DFT results

compound; symmetry; functional; result
Mg36CoIr17; P4/mmm; DFT-r2SCAN; E_f -0.3 eV per atom
intermetallic Y3HfIr4; No. 123; DFT-r2SCAN; bulk elastic modulus 154 GPa